First-principles data

Compound & Symmetry & Case & Functional & Remark & Result \\
\hline
MoP & P6̄m2 & freestanding 3.02 nm thick membrane with (0001) surface orientation, made, 19-atomic-layer slab, Mo termination on both surfaces, ordered H overlayer adsorbed on the upper one at a coverage of 5.5 atoms/nm², 300 K, current ∥ [112̄0] & DFT (r2SCAN) & not checked against measurements & ballistic conductance per unit width at E − E_F = -0.2 eV 20.1 G₀/nm; ballistic conductance per unit width at E − E_F = -0.1 eV 20.4 G₀/nm; ballistic conductance per unit width at E − E_F = +0.1 eV 19.3 G₀/nm; ballistic conductance per unit width at E − E_F = +0.2 eV 18.7 G₀/nm \\
Ta₂Si & I4/mcm & freestanding 1.03 nm thick membrane with (100) surface orientation, made, conduction along [010] at 300 K, 10 layers of atoms, each face ending in silicon & PBEsol on rescaled r2SCAN geometries & not checked against measurements & G_ball/W 3.83 G₀/nm; area-normalized ballistic conductance 0.290 ×10¹⁵ S/m²; ballistic conductance per area normalized to the bulk value 0.733; ratio of electrical conductivity to that of the bulk for a common constant relaxation time 0.606 \\
PtAl & P2₁3 & freestanding 0.73 nm thick membrane with (100) surface orientation, made, 6 atomic layers, Al/Pt termination on both surfaces, each cut 0.92 Å above the next Al/Pt layer, ordered F adlayer on the top surface at 4.2 atoms/nm², T = 300 K, transport along the higher-conductance in-plane <100> direction & DFT (r2SCAN) & not checked against measurements & G_ball/W 3.61 G₀/nm; area-normalized ballistic conductance 0.382 ×10¹⁵ S/m²; ballistic conductance per area normalized to the bulk value 1.89; ratio of electrical conductivity to that of the bulk for a common constant relaxation time 1.85; ballistic conductance relative to the clean film along the same crystal direction 0.808 \\
Pd₂Al₃ & P3̄m1 & freestanding 0.52 nm thick membrane with (0001) surface orientation, made, 5 atomic layers thick, terminated on each side by Al 1.02 Å above the next Pd plane before relaxation, current in the [112̄0] direction at 300 K & DFT (r2SCAN) & not checked against measurements & G_ball/W 4.65 G₀/nm; area-normalized ballistic conductance 0.699 ×10¹⁵ S/m²; ballistic conductance per area normalized to the bulk value 1.30; ratio of electrical conductivity to that of the bulk for a common constant relaxation time 1.27 \\